Simulation summary

Crystal  Symmetry  System  Theory  Hole effective mass m_h* harmonically averaged over directions [mₑ]
Cu₂SO₄  Fddd, #70  freestanding sheet, 3L  r2SCAN+D3(BJ)  6.404